Computed values

a-Ge₄₀Te₃₇S₂₃ / r²SCAN+rVV10 (remark: a learned potential made the glass; this method failed its lab check; its conductivities tend to be low) / Allen-Feldman thermal conductivity (100 K) 0.144 W/(m K) / Allen-Feldman thermal conductivity (150 K) 0.152 W/(m K) / Allen-Feldman thermal conductivity (200 K) 0.155 W/(m K) / Allen-Feldman thermal conductivity (250 K) 0.157 W/(m K) / Allen-Feldman thermal conductivity (400 K) 0.159 W/(m K) / Allen-Feldman thermal conductivity (500 K) 0.159 W/(m K)
a-Si₀.₄₇C₀.₃N₀.₁₇H₀.₀₆ (2.497 g/cm3) / r²SCAN+rVV10 (remark: a learned potential made the glass; this method failed its lab check; its conductivities tend to be low) / Allen-Feldman thermal conductivity (100 K) 0.450 W/(m K) / Allen-Feldman thermal conductivity (150 K) 0.702 W/(m K) / Allen-Feldman thermal conductivity (200 K) 0.883 W/(m K) / Allen-Feldman thermal conductivity (250 K) 1.01 W/(m K) / Allen-Feldman thermal conductivity (400 K) 1.22 W/(m K) / Allen-Feldman thermal conductivity (500 K) 1.29 W/(m K)
a-SiO₂-GeO₂-SrO (20 mol% GeO₂ and 10 mol% SrO, balance SiO₂) / r²SCAN+rVV10 (remark: a learned potential made the glass; this method failed its lab check; its conductivities tend to be low) / Allen-Feldman thermal conductivity (100 K) 0.407 W/(m K) / Allen-Feldman thermal conductivity (150 K) 0.542 W/(m K) / Allen-Feldman thermal conductivity (200 K) 0.632 W/(m K) / Allen-Feldman thermal conductivity (250 K) 0.695 W/(m K) / Allen-Feldman thermal conductivity (400 K) 0.808 W/(m K) / Allen-Feldman thermal conductivity (500 K) 0.850 W/(m K)
amorphous Zr69Hf24Al7 oxynitride with 50% N / r²SCAN+rVV10 (remark: a learned potential made the glass; this method failed its lab check; its conductivities tend to be low) / Allen-Feldman thermal conductivity (600 K) 1.05 W/(m K)
a-Si₀.₉₃Zr₀.₀₇OxNy (N/(N+O) = 0.76) / r²SCAN+rVV10 (remark: a learned potential made the glass; this method failed its lab check; its conductivities tend to be low) / Allen-Feldman thermal conductivity (100 K) 0.435 W/(m K) / Allen-Feldman thermal conductivity (150 K) 0.697 W/(m K) / Allen-Feldman thermal conductivity (200 K) 0.903 W/(m K) / Allen-Feldman thermal conductivity (250 K) 1.06 W/(m K) / Allen-Feldman thermal conductivity (400 K) 1.34 W/(m K) / Allen-Feldman thermal conductivity (500 K) 1.44 W/(m K)
amorphous Ge37Ga6Te57 / r²SCAN+rVV10 (remark: a learned potential made the glass; this method failed its lab check; its conductivities tend to be low) / Allen-Feldman thermal conductivity (100 K) 0.149 W/(m K) / Allen-Feldman thermal conductivity (150 K) 0.156 W/(m K) / Allen-Feldman thermal conductivity (200 K) 0.158 W/(m K) / Allen-Feldman thermal conductivity (250 K) 0.159 W/(m K) / Allen-Feldman thermal conductivity (400 K) 0.161 W/(m K) / Allen-Feldman thermal conductivity (500 K) 0.161 W/(m K)
a-Al₂O₃-B₂O₃-SiO₂-SrO (26.4 mol% SiO₂, 20.7 mol% B₂O₃ and 8.3 mol% SrO, balance Al₂O₃) / r²SCAN+rVV10 (remark: a learned potential made the glass; this method failed its lab check; its conductivities tend to be low) / Allen-Feldman thermal conductivity (600 K) 1.13 W/(m K)
a-Se₇₆Sn₁₃Sb₆Ge₅ / r²SCAN+rVV10 (remark: a learned potential made the glass; this method failed its lab check; its conductivities tend to be low) / Allen-Feldman thermal conductivity (100 K) 0.129 W/(m K) / Allen-Feldman thermal conductivity (150 K) 0.135 W/(m K) / Allen-Feldman thermal conductivity (200 K) 0.138 W/(m K) / Allen-Feldman thermal conductivity (250 K) 0.139 W/(m K) / Allen-Feldman thermal conductivity (400 K) 0.141 W/(m K) / Allen-Feldman thermal conductivity (500 K) 0.141 W/(m K)
a-SnO₂-ZnO-HfO₂ (24 mol% ZnO and 14 mol% HfO₂, balance SnO₂) / r²SCAN+rVV10 (remark: a learned potential made the glass; this method failed its lab check; its conductivities tend to be low) / Allen-Feldman thermal conductivity (100 K) 0.433 W/(m K) / Allen-Feldman thermal conductivity (150 K) 0.579 W/(m K) / Allen-Feldman thermal conductivity (200 K) 0.683 W/(m K) / Allen-Feldman thermal conductivity (250 K) 0.756 W/(m K) / Allen-Feldman thermal conductivity (400 K) 0.871 W/(m K) / Allen-Feldman thermal conductivity (500 K) 0.906 W/(m K)
a-In₂O₃-HfO₂-SnO₂ (33.3 mol% HfO₂ and 7.9 mol% SnO₂, balance In₂O₃) / r²SCAN+rVV10 (remark: a learned potential made the glass; this method failed its lab check; its conductivities tend to be low) / Allen-Feldman thermal conductivity (600 K) 0.908 W/(m K)
a-Te₅₁As₂₇Ge₂₂ / r²SCAN+rVV10 (remark: a learned potential made the glass; this method failed its lab check; its conductivities tend to be low) / Allen-Feldman thermal conductivity (600 K) 0.140 W/(m K)
a-Sb₃₈S₂₄Te₂₄Se₁₄ / r²SCAN+rVV10 (remark: a learned potential made the glass; this method failed its lab check; its conductivities tend to be low) / Allen-Feldman thermal conductivity (100 K) 0.155 W/(m K) / Allen-Feldman thermal conductivity (150 K) 0.165 W/(m K) / Allen-Feldman thermal conductivity (200 K) 0.169 W/(m K) / Allen-Feldman thermal conductivity (250 K) 0.171 W/(m K) / Allen-Feldman thermal conductivity (400 K) 0.174 W/(m K) / Allen-Feldman thermal conductivity (500 K) 0.174 W/(m K)
a-Hf₀.₆Zr₀.₄O₂ / r²SCAN+rVV10 (remark: a learned potential made the glass; this method failed its lab check; its conductivities tend to be low) / Allen-Feldman thermal conductivity (600 K) 1.06 W/(m K)
a-Ge₂₇Sb₂₅S₂₄Se₂₄ / r²SCAN+rVV10 (remark: a learned potential made the glass; this method failed its lab check; its conductivities tend to be low) / Allen-Feldman thermal conductivity (600 K) 0.171 W/(m K)
a-Si₀.₈₃Zr₀.₁₇O₂ / r²SCAN+rVV10 (remark: a learned potential made the glass; this method failed its lab check; its conductivities tend to be low) / Allen-Feldman thermal conductivity (600 K) 0.989 W/(m K)
a-S₃₃Sb₃₁Se₂₅Ge₁₁ / r²SCAN+rVV10 (remark: a learned potential made the glass; this method failed its lab check; its conductivities tend to be low) / Allen-Feldman thermal conductivity (100 K) 0.145 W/(m K) / Allen-Feldman thermal conductivity (150 K) 0.156 W/(m K) / Allen-Feldman thermal conductivity (200 K) 0.161 W/(m K) / Allen-Feldman thermal conductivity (250 K) 0.164 W/(m K) / Allen-Feldman thermal conductivity (400 K) 0.167 W/(m K) / Allen-Feldman thermal conductivity (500 K) 0.168 W/(m K)